Simulation summary

Si, complex formed by C in an interstitial position and substitutional Zn, total magnetic moment 1 μB for q = +1 and 0 μB for q = 0 by DD-r2SCAN (remark: it has rearranged away from the named sites; the same atoms are lower as another defect) → (+1/0) CTL above the VBM 0.33 eV, (+1/0) CTL below the CBM 0.82 eV
clean monoclinic ZrO2(-111) slab, surface Zr atom (bonded to 6 O, and to O of the adsorbate; 1.3 Å below the adsorbate-free surface's top heavy atom) beside intact adsorbed CO2, adsorption density 0.75 nm⁻² by r2SCAN on r2SCAN+rVV10 geometries → Zr Bader charge (ground state) 2.66 e, Zr Bader charge (core-hole state, incl. hole charge) 2.70 e
β-Ga2O3 in C2/m, complex formed by a substitutional Cl impurity at the O site and a substitutional Be impurity at the Ga site, charge +1, spin 1/2, on the Ga site with 4 O at a mean 1.84 Å and the O site with 3 Ga at a mean 1.91 Å, about C1 symmetry, nucleus: Ga with 4 O at 1.82 to 1.94 Å, 1.94 Å from the atom with the most spin by PBEsol on HSE06 geometries (remark: the isotropic part lacks core polarization) → A_iso(⁶⁹Ga) -49.8 MHz, dipolar hyperfine coupling T(⁶⁹Ga) (A∥ = A_iso + 2T) 1.24 MHz
the reaction HI* → H* + I* on Si-terminated NbSi2(10-12) precovered with 7.8 F per nm², 1.53 nm² cell by optB88-vdW//rev-vdW-DF2 (remark: the same calculation in rev-vdW-DF2 missed its lab check on clean surfaces' barriers; the layer has a lower arrangement that the search missed; the barrier may be too high, as the path starts above the reactants' lowest state; the surface itself rearranges; counts from the reactant's rearranged layer; the top may be too high, as its layer is in a higher form than the reactant's) → transition-state destabilisation relative to the clean surface, both energies referenced to the gas (positive = less stable) 0.54 eV
amorphous Si2N2O with 1.7 NH2, 3.4 OH and 3.4 NH per nm², C atom (bonded to H and 2 C) of intact adsorbed hexafluoroacetylacetone (enol), coverage 0.85 per nm² by HSE06 ΔSCF on r2SCAN+rVV10 geometries (remark: not checked against measurements; one small patch, and a learned potential made the glass; the surface is metastable, as it has a lower form; at best metastable, as a reacted form is lower) → C 1s core-level shift (CLS) referenced to C bonded to H and 2 C atoms in gas-phase hexafluoroacetylacetone (Hhfac) -2.09 eV
shorted capacitor of wurtzite Al0.67Sc0.33N (0001) on Pt(111) and under Ti(0001), 8 cation planes thick, ordered alloy with zigzag chains of the rarer cation, fcc Pt and hcp Ti strained to fit the film, single domain, at the top electrode by PBEsol with a finer k-mesh on r2SCAN+rVV10 geometries (remark: the same calculation in r2SCAN+rVV10 missed its lab check; an electrode reconstructed; an interface reacted; includes any change in the interface's bonding) → change in electron Schottky barrier height on polarization reversal (P away from minus toward the electrode) 0.26 eV
AlN, complex formed by a substitutional Sc impurity at the Al site and a substitutional Li impurity at the Al site, charge 0, spin 1, about Cs symmetry, nucleus: Al with 4 N at 1.87 to 1.91 Å, 1.91 Å from the atom with the most spin, mean of 2 alike by PBEsol on HSE06 geometries → ²⁷Al quadrupolar coupling constant 4.80 MHz, N↑ − N↓ in the atom's Voronoi cell 0.004 electrons
pristine Pd(111), C atom (in C5H5; bonded to H and 2 C, and to Pd of the surface; one of 5 alike) of reacted MgCp2 (split into C5H5Mg (on Pd) and C5H5 (on Pd)), adsorption density 0.95 nm⁻² by r2SCAN+rVV10 (remark: other products may be lower) → r(C-H) 1.08 Å, shortest C–C bond length 1.43 Å, maximum bond distance r_max(C–C) 1.46 Å, C(adsorbate)-Pd(surface) bond distance 2.19 Å, height h above the top non-H atom of the adsorbate-free slab 2.2 Å
the gas-phase protolysis GeCl3NH2 + NH3 → GeCl2(NH2)2 + HCl by ωB97X-D3(BJ) → newly formed Ge–N bond distance in product 1 1.80 Å, BO_Mayer(Ge–N) of the new bond in product 1 1.17, partial atomic charge (Hirshfeld) on Ge in product 1 0.49 e, distance between the newly bonded H and Cl atoms in the second product 1.28 Å, Mayer bond order (MBO) of the newly formed H–Cl bond in the second product 0.99
m-HfO2, complex formed by H in an interstitial position and a substitutional Ti impurity at the Hf site, charge 0, C1 symmetry, local vibrational mode: the 3rd highest of 3, a bend or wag of H across its bond to O by HSE06 at r2SCAN's lattice (remark: may lie within the host's longitudinal optical band) → harmonic wavenumber 883 1/cm
2H-phase WSe2 (P63/mmc) with 1% F-for-Se substitution (dopant concentration 3.2×10²⁰ cm⁻³), bulk vdW solid, neutral dopant array, undoped-host lattice parameters from r2SCAN+rVV10, site point group m, SOC off by LAK on r2SCAN+rVV10 geometries (remark: not checked against measurements; another form is close in energy, and other methods may prefer it) → total moment μ_tot per dopant 1 Bohr magnetons, F magnetic moment 0.05 Bohr magnetons, magnetization on the sites adjacent to F 0.83 Bohr magnetons
defective α-AlF3(01-12) surface with one AlF3 added as an ad-unit, reaction Al(CH3CN)* + 3 F* → AlF3(CH3CN)(g) at the added Al atom (originally bonded to 5 F), 1.92 nm² surface cell by r2SCAN+rVV10 (remark: not checked against measurements; a state may be metastable) → ΔE_des of the etch product 2.82 eV
the aqueous cleavage of the Si-O bond of Si(OH)2-O in the ring Si(OH)2O(SiH2O)2 (a cluster model of strained SiO2) by H2PO4⁻, 3 further explicit waters, etchant at 1 mol/L, associative path by ωB97M-V/C-PCM//B3LYP-D4 (remark: this method missed its lab check) → G(reactant complex) − G(separated reactants) at 25 °C 6.4 kJ mol⁻¹, G_rel of the 1st TS (forming Si–O bond, 25 °C, zero at separated reactants) 29.9 kJ mol⁻¹, free energy of the adduct intermediate relative to the isolated reactants at 25 °C 25.1 kJ mol⁻¹, ΔG(TS2, Si–O cleavage + H transfer) vs. separated reactants at 25 °C 49.1 kJ mol⁻¹, relative Gibbs energy of the post-reaction complex (25 °C, separated reactants as zero) -11.0 kJ mol⁻¹
niobium in place of an palladium atom in amorphous Pd80Si20, site-averaged by r2SCAN meta-GGA (remark: this method missed its lab check; a learned potential made the glass; other atoms move most in some hops; some hops differ from the host atom's; some hops end in hardly any well; sites were chosen for an easy hop of the host's atom) → relative activation energy for vacancy hopping vs Pd (barrier difference less binding) 0.12 eV
otherwise clean InP(110), reaction In(CH3)2* → InCH3* + CH3* (decomposition of an adsorbed fragment; the group's CH3 moves to a surface In atom that is bonded to its site, and its In atom bonds to a surface In atom that is bonded to its site) at two bonded surface atoms (In-CH3 and P-In(CH3)2), 1.47 nm² cell by r2SCAN+rVV10 (remark: the surface rearranged as it relaxed) → new C-In bond length in the product 2.17 Å, In-In distance in the product between the atoms that were meant to bond 3.40 Å
α-cristobalite SiO2 (101) bearing 2.4 Me3SiO groups/nm² and 2.4 OH/nm², reaction O-H* + AlMe3 → O-AlMe2* + CH4 (first ligand exchange), 1.63 nm² supercell by transition-state theory on r2SCAN+rVV10 (remark: this method missed its lab check on barriers) → decadic logarithm of the rate of passage over the barrier (s⁻¹ per empty site) starting from gas at 1 Torr and 200 °C 3.9, decadic logarithm of the rate of passage over the barrier (s⁻¹ per empty site) starting from gas at 1 Torr and 300 °C 3.0, decadic logarithm of the rate of passage over the barrier (s⁻¹ per empty site) starting from gas at 1 Torr and 400 °C 2.4, base-10 logarithm of the forward reaction rate constant (s⁻¹) from the adsorbed complex at 100 °C 6.0, base-10 logarithm of the forward reaction rate constant (s⁻¹) from the adsorbed complex at 200 °C 7.2, base-10 logarithm of the forward reaction rate constant (s⁻¹) from the adsorbed complex at 300 °C 7.9
2H-phase MoS2 (P63/mmc) with 2% Zr-for-Mo substitution (dopant concentration 3.7×10²⁰ cm⁻³), bulk layered structure, periodically repeated neutral impurities, r2SCAN+rVV10 lattice of the pure host, spin-orbit coupling not included by LAK on r2SCAN+rVV10 geometries (remark: not checked against measurements; its carriers just fill a band of the ordered array, and might be free in a random alloy) → energy of the conduction valley at K relative to the band edge in the undoped host 0.038 eV, Δ(E_K − E_CBM) of the conduction valley at K on doping 0.009 eV
GaN, complex formed by a substitutional Mn impurity at the Ga site and a substitutional Li impurity at the Ga site, charge 0, Cs symmetry, local vibrational mode: the 2nd highest of 7, mostly of atoms other than the defect's Li by r2SCAN meta-GGA (remark: may lie within the host's longitudinal optical band) → harmonic wavenumber 752 1/cm
α-Al2O3, complex formed by a substitutional Mg impurity at the Al site and a substitutional F impurity at the O site, charge +1, spin 1/2, about C1 symmetry, nucleus: F with 2 Al at 1.88 to 2.06 Å and 1 Mg at 1.93 Å, part of the defect, 4.11 Å from the atom with the most spin by r2SCAN on HSE06 geometries (remark: HSE06, which gave the structure, may spread the hole too far) → N↑ − N↓ in the atom's Voronoi cell 0.000 electrons
In-Zn-O in the amorphous phase (In:Zn at. ratio 2:1), O atom (bonded to 2 In and 2 Zn; 3.98 Å from the defect) at interstitial H (charge +1; as a hydroxyl; nearest metals Zn at 2.4 Å, Zn at 2.5 Å, Zn at 2.5 Å, In at 2.8 Å and Zn at 2.9 Å) by LAK on r2SCAN geometries (remark: such values missed their lab check; a learned potential made the glass) → oxygen-17 quadrupolar coupling C_Q 2.10 MHz
BaTiO3 (perovskite, 8 f.u. cell, 4 Na in place of Ba, 4 Nb in place of Ti), one SQS supercell, lattice and ions fully relaxed by GGA-PBEsol (remark: not checked against measurements) → ΔE vs. 0.5 BaTiO3 (perovskite) + 0.5 NaNbO3 (perovskite) 88.8 meV per formula unit
atomic N adsorbed on Ge(110), with one H on each top Ge atom, coverage 0.74 per nm², reacted: NH2 (with H2 from the surface, on Ge) by HSE06-D3//r2SCAN+rVV10 (remark: not checked against measurements; other products may be lower) → reactive adsorption energy from the gas (negative if exothermic) -4.90 eV
single Mg adatom on clean NiSi(010) (Pnma setting with b as the shortest axis), non-reacted adsorption configuration by r2SCAN+rVV10 (remark: this method missed its lab check; the thin slab distorts; the surface is metastable, as it has a lower form) → −E_ads, relative to the free atom (positive for stable adsorption) 2.69 eV
amorphous Ga-Zn oxide (Ga:Zn = 5:1), O atom (neighbours Ga at 1.82 Å (which has 4 O), Ga at 1.90 Å (4 O), Zn at 2.03 Å (4 O)), defect-free, quenched sample 4, 1 eV broadening, energy scale calibrated to ZnO's measured peak by LAK with a full core hole on r2SCAN geometries (remark: not checked against measurements; a learned potential made the glass) → σ_peak (O K-edge absorption, 1st of 4 peaks) 1.09 Mb, O K-edge absorption cross section at the 2nd of 4 peaks 1.00 Mb, O K-edge NEXAFS cross section at the 3rd of 4 maxima 0.76 Mb, cross section at the 4th of 4 maxima in the O K-edge XANES 0.40 Mb
β-Si3N4(0001) with 6.0 NH2 and 6.0 NH per nm², band of the antisymmetric Si-N stretch of N bonded to Hf and two Si (one mode per cell) at the reacting site before the step N-HfCl3* + N2H4 → N-HfCl2(NHNH2)* + HCl (earlier: HfCl4 binds at N-H and loses Cl as HCl), 1.5 nm² cell by GGA-PBEsol → mean length of the bonds involved in the stretch 1.708 Å
[Ti(C6H4O2)(H2O)4]⁺(aq), octahedral, doublet, ligand bound by 2 phenolic O; ligand, in any protonation state: catecholate by B3LYP-D4/C-PCM with no outer waters → harmonic frequency of the highest-energy normal mode 3824 1/cm
amorphous In-Ga-Zn oxide (In:Ga:Zn = 2:1:2), Zn atom (bonded to 4 O at 1.91 to 2.09 Å), defect-free, quenched sample 7 by r2SCAN with semicore states (remark: such values missed their lab check; a learned potential made the glass; the sign means little, as η is near 1) → zinc-67 quadrupolar coupling C_Q -27.4 MHz
rutile TiO2, substitutional Cu impurity at the Ti site, total magnetic moment 3 μB for q = 0 and 2 μB for q = -1 by DD-r2SCAN (remark: the same atoms are lower as another defect; depends on the cell's size; such values missed their lab check) → energy of the effective phonon mode at charge 0, 1D configuration coordinate for the 0/-1 transition 30 meV, relaxation energy in charge state -1, from the equilibrium geometry of charge state 0 1.17 eV, HR factor, q = -1, starting at the q = 0 geometry 32, energy of the effective phonon mode at charge -1, 1D configuration coordinate for the 0/-1 transition 32 meV, emission bandwidth at 0 K for electron capture by a center of charge 0 0.49 eV
vacancy-compensated Ga-doped Pca2₁ ZrO2, Ga on 12.5% of cation sites and vacancies on 3.12% of O sites, (111) film, 0% biaxial strain, Zr28Ga4O62 SQS cell, single domain, axis 1 = long axis, axis 3 ∥ P (fluorite reference) by r2SCAN meta-GGA (remark: not checked against measurements; the polar phase is strongly distorted) → piezoelectric strain coefficient d33,f of a clamped thin film, normal to the film plane -2.60 pm/V
bare Pt(111) surface, reaction N2H4 → NH2* + NH2* (dissociative adsorption), 1.07 nm² surface cell by r2SCAN+rVV10 (remark: this method missed its lab check on barriers; a structure isn't fully relaxed) → reverse activation energy 0.32 eV
initially bare 4H-SiC(11-20), after adsorbing 14.9 Cl per nm², removal of one surface atom as SiCl3(g), 1.07 nm² cell by RPBE//r2SCAN+rVV10 (remark: not checked against measurements; a rebuilt layer, which a real surface needn't reach; an upper bound) → removal energy at the easiest site found, with any ligands taken from the surface 3.97 eV
bond-breaking step CH3CH2I* → C2H5* + iodine adatom on molybdenum (110) with a preadsorbed CH2CHCH2 density of 2.7 nm⁻², surface cell area 1.12 nm² by RPBE//rev-vdW-DF2 (remark: not checked against measurements) → ΔEr (each adsorbed species calculated separately) -1.50 eV